First-principles data

HSE06 run on N on O's site near the interface of amorphous HfO2 on amorphous SiO2, 0.7 Å into the amorphous HfO2 from interface 1, at a site bonded to 1 Hf + 1 Si (remark: one site in one model) finished: net spin moment (charge state 0) = 1 μB, length of the N atom's shortest bond, to Si (charge state 0) = 1.721 Å, intrinsic atomic orbital (IAO) charge of the N atom (charge state 0) = -0.77 e, largest Hirshfeld spin of one atom, on N (charge state 0) = 0.75 μB